Simulation summary

Calculations on Ga<sub>4</sub>SbPBi<sub>2</sub> (I-4) with r2SCAN yield a density ρ of 6.348 g/cc, an average nearest-neighbor distance ⟨d<sub>NN</sub>⟩ of 2.515 Å, a unit-cell parameter a of 6.072 Å, a unit-cell parameter c of 12.06 Å and an average of the 4 shortest interatomic distances from the Ga site of 2.630 Å. Calculations on Mg<sub>2</sub>ZnSi (Amm2) with r2SCAN yield a density ρ of 3.152 g/cc, an average nearest-neighbor distance ⟨d<sub>NN</sub>⟩ of 2.567 Å, a unit-cell parameter a of 3.985 Å, a unit cell dimension b of 3.929 Å, a unit-cell parameter c of 9.559 Å and an average of the 9 shortest interatomic distances from the Zn site of 2.753 Å. Calculations on lithium auride (LiAu) (P4/mmm) (3 + 3 superlattice) with r2SCAN yield a density ρ of 10.04 g/cc, an average nearest-neighbor distance ⟨d<sub>NN</sub>⟩ of 2.617 Å, a unit-cell parameter a of 3.430 Å, a unit-cell parameter c of 8.599 Å, an average distance from Li to its 8 nearest neighbors of 2.795 Å and an average distance from Au to its 8 nearest neighbors of 2.768 Å. With PBEsol, we obtain for Au<sub>2</sub>InSn (I-4m2) a density ρ of 12.77 g/cc, an average nearest-neighbor distance ⟨d<sub>NN</sub>⟩ of 3.014 Å, a unit-cell parameter a of 4.262 Å, a unit-cell parameter c of 8.983 Å and an average of the 12 shortest interatomic distances from the In site of 3.069 Å. Calculations on CdSc<sub>2</sub>O<sub>4</sub> (P-42m) with HSE06 yield a density ρ of 3.820 g/cc, an average nearest-neighbor distance ⟨d<sub>NN</sub>⟩ of 2.016 Å, a unit-cell parameter a of 4.799 Å, a unit-cell parameter c of 5.028 Å and an average of the 4 shortest interatomic distances from the Sc site of 1.986 Å. With r2SCAN, we obtain for Ag<sub>2</sub>ZnSiS<sub>4</sub> (I-42m) a density ρ of 4.373 g/cc, an average nearest-neighbor distance ⟨d<sub>NN</sub>⟩ of 2.271 Å, a unit-cell parameter a of 5.254 Å, a unit-cell parameter c of 12.03 Å and an average of the 4 shortest interatomic distances from the Zn site of 2.361 Å. Measurements on Ag2ZnSiS4 (monoclinic, Pc) find a density of 4.366 g/cm³ (calculated from X-ray cell). Calculations on Rb2NaBaF6 (Fm-3m) with r2SCAN yield a density ρ of 3.664 g/cc, an average nearest-neighbor distance ⟨d<sub>NN</sub>⟩ of 2.451 Å, a unit-cell parameter a of 9.310 Å and an average of the 6 shortest interatomic distances from the Ba site of 2.443 Å. With r2SCAN, we obtain for La2Ta3NbRu6 (I4mm) a density ρ of 11.64 g/cc, an average nearest-neighbor distance ⟨d<sub>NN</sub>⟩ of 2.719 Å, a unit-cell parameter a of 4.459 Å, a unit-cell parameter c of 21.81 Å, an average distance from Nb to its 8 nearest neighbors of 2.700 Å and an average distance from Ta to its 8 nearest neighbors of 2.698 Å. Calculations on Na<sub>2</sub>InYIBr<sub>5</sub> (P1) with r2SCAN yield a density ρ of 3.723 g/cc, an average nearest-neighbor distance ⟨d<sub>NN</sub>⟩ of 2.888 Å, a unit-cell parameter a of 7.466 Å, a unit cell dimension b of 7.570 Å, a unit-cell parameter c of 8.156 Å and an average of the 6 shortest interatomic distances from the Y site of 2.852 Å. Calculations on Na<sub>2</sub>ZnSiS<sub>2</sub>Se<sub>2</sub> (Fmm2) with r2SCAN yield a density ρ of 3.099 g/cc, an average nearest-neighbor distance ⟨d<sub>NN</sub>⟩ of 2.353 Å, a unit-cell parameter a of 7.539 Å, a unit cell dimension b of 7.758 Å, a unit-cell parameter c of 13.25 Å and an average of the 4 shortest interatomic distances from the Zn site of 2.442 Å. Calculations on MoSnO<sub>4</sub> (P2<sub>1</sub>3) (+1.5% biaxial strain in the (001) plane) with r2SCAN yield a density ρ of 4.587 g/cc, an average nearest-neighbor distance ⟨d<sub>NN</sub>⟩ of 1.831 Å, a minimum distance from O to its nearest neighbors of 1.744 Å, a longest O–neighbour distance in the first coordination sphere of 1.778 Å and a strain perpendicular to the (001) plane of -0.490 %. Calculations on MgSc2O4 (Cmcm) with r2SCAN yield a density ρ of 3.878 g/cc, an average nearest-neighbor distance ⟨d<sub>NN</sub>⟩ of 2.072 Å, a unit-cell parameter a of 3.003 Å, a unit cell dimension b of 9.992 Å, a unit-cell parameter c of 10.17 Å and an average of the 6 shortest interatomic distances from the Sc site of 2.115 Å. Calculations on YPd<sub>2</sub>Ga (Fm-3m) with r2SCAN yield a density ρ of 8.662 g/cc, an average nearest-neighbor distance ⟨d<sub>NN</sub>⟩ of 2.849 Å, a unit-cell parameter a of 6.580 Å and an average of the 8 shortest interatomic distances from the Ga site of 2.849 Å. With r2SCAN, we obtain for B2 ruthenium monoaluminide (Pm-3m) (-1.2% uniaxial strain along [001]) a density ρ of 8.057 g/cc, an average nearest-neighbor distance ⟨d<sub>NN</sub>⟩ of 2.579 Å, a minimum distance from Ru to its nearest neighbors of 2.579 Å, a longest Ru–neighbour distance in the first coordination sphere of 2.579 Å and a mean lateral strain ε<sub>lat</sub> of 0.378 %. Experimentally, unstrained RuAl (B2, Pm-3m) has a density of 7.95 g/cm³. With r2SCAN, we obtain for Pt<sub>3</sub>AuInSn (P3m1) a density ρ of 16.12 g/cc, an average nearest-neighbor distance ⟨d<sub>NN</sub>⟩ of 2.727 Å, a unit-cell parameter a of 4.600 Å, a unit-cell parameter c of 5.708 Å and an average distance from the Pt site to the atoms in its nearest-neighbour shell of 2.926 Å. With r2SCAN, we obtain for InGaPAs (Pmm2) a density ρ of 4.988 g/cc, an average nearest-neighbor distance ⟨d<sub>NN</sub>⟩ of 2.457 Å, a unit-cell parameter a of 4.062 Å, a unit cell dimension b of 4.089 Å, a unit-cell parameter c of 5.821 Å and an average of the 4 shortest interatomic distances from the Ga site of 2.437 Å. Calculations on NaRhF6 (R-3) with r2SCAN yield a density ρ of 3.546 g/cc, an average nearest-neighbor distance ⟨d<sub>NN</sub>⟩ of 1.919 Å and an average of the 6 shortest interatomic distances from the Rh site of 1.867 Å. Calculations on GdRu<sub>2</sub> (Fd-3m) with PBEsol (remark: not the ground state) yield a density ρ of 11.45 g/cc, an average nearest-neighbor distance ⟨d<sub>NN</sub>⟩ of 2.793 Å, a unit-cell parameter a of 7.470 Å and an average of the 6 shortest interatomic distances from the Ru site of 2.641 Å. Calculations on CaPb3Ga4O10 (P1) with PBEsol yield a density ρ of 7.680 g/cc, an average nearest-neighbor distance ⟨d<sub>NN</sub>⟩ of 2.020 Å, a unit-cell parameter a of 5.585 Å, a unit cell dimension b of 5.739 Å, a unit-cell parameter c of 8.393 Å and an average distance from Ca to its 7 nearest neighbors of 2.436 Å. Calculations on Cd3ZnSe4 (I-42m) with HSE06 yield a density ρ of 5.442 g/cc, an average nearest-neighbor distance ⟨d<sub>NN</sub>⟩ of 2.548 Å, a unit-cell parameter a of 6.034 Å, a unit-cell parameter c of 12.04 Å and an average of the 4 shortest interatomic distances from the Se site of 2.613 Å. With PBEsol, we obtain for Mo2Nb3N5 (P-6m2) a density ρ of 8.667 g/cc, an average nearest-neighbor distance ⟨d<sub>NN</sub>⟩ of 2.192 Å, a unit-cell parameter a of 2.907 Å, a unit-cell parameter c of 14.16 Å and an average of the 6 shortest interatomic distances from the Mo site of 2.176 Å. With r2SCAN, we obtain for Au<sub>2</sub>ZnGa<sub>2</sub> (P-3m1) a density ρ of 11.15 g/cc, an average nearest-neighbor distance ⟨d<sub>NN</sub>⟩ of 2.582 Å, a unit-cell parameter a of 4.414 Å, a unit-cell parameter c of 5.286 Å and an average of the 11 shortest interatomic distances from the Au site of 2.824 Å. Calculations on Po3TeSe8 (P2/m) with r2SCAN+D3(BJ) yield a density ρ of 6.610 g/cc, an average nearest-neighbor distance ⟨d<sub>NN</sub>⟩ of 2.855 Å, a unit-cell parameter a of 6.965 Å, a unit cell dimension b of 4.024 Å, a unit-cell parameter c of 12.63 Å and a conventional-cell β of 100.5 °. With r2SCAN, we obtain for calcium selenogallate (CaGa<sub>2</sub>Se<sub>4</sub>) (Cccm) a density ρ of 4.612 g/cc, an average nearest-neighbor distance ⟨d<sub>NN</sub>⟩ of 2.512 Å, a unit-cell parameter a of 6.279 Å, a unit cell dimension b of 10.65 Å, a unit-cell parameter c of 10.67 Å and an average distance from Se to its 2 nearest neighbors of 2.423 Å. When CaGa2Se4 (BaIn2Se4 type, Fddd) is measured, the density is 4.68 g/cm³ (directly measured density).